First-principles data

Calculations on the reaction O-Zr(NMe2)3* + O3 → O-Zr(NMe2)2(NMeCH2-OOOH)* (oxidant's insertion; following O-H* + Zr(NMe2)4 → O-Zr(NMe2)3* + HNMe2; the grafted Zr is bonded to one O and one OH of the surface) on hydroxylated (101) surface of α-cristobalite SiO2, 4.9 OH nm⁻², all single silanols (1.63 nm² surface cell) with HSE06-D3(BJ)//r²SCAN+rVV10 (remark: not checked against measurements; an electron probably moves on adsorption; its electronic state is in doubt; the starting surface has a lower form; the surface has already gained unpaired spins) yield an adsorption energy before reaction (negative if bound) of -1.65 eV.

Calculations on the etch step (*N)2(*NH)SiF + HF(g) → (*N)(*NH)SiF2 + *NH (HF breaking the Si-N back bond (to *N)) on β-Si3N4(0001) surface with 6.0 OH groups and 6.0 NH groups per nm² (1.50 nm² surface cell) with r²SCAN+rVV10 (remark: not checked against measurements; the surface is metastable, as it has a lower form) yield an adsorption energy before reaction (negative if bound) of -0.63 eV.

With r²SCAN+rVV10, we obtain for the etch step (*Ge)(*GeH)2Ge(CH3) + HF(g) → (*Ge)(*GeH)GeF(CH3) + *GeH2 (HF breaking the Ge-Ge chain bond) on hydrogen-terminated germanium (110) with one Ge-H bond per top-layer atom (1.36 nm² surface cell) (remark: not checked against measurements) an adsorption energy before reaction (negative if bound) of -0.21 eV and a reaction energy (from the separated reactants to the product) of 0.70 eV.

With RPBE//r²SCAN+rVV10, we obtain for the reaction GaEt3 → GaEt2* + Et* (dissociative adsorption) on clean monoclinic HfO2(-111) (1.31 nm² surface cell) (remark: not checked against measurements) an adsorption energy before reaction (negative if bound) of 0.23 eV, a reaction energy (from the separated reactants to the product) of 0.52 eV and a reaction energy (from the separated reactants to the product, at the best site found) of 0.55 eV.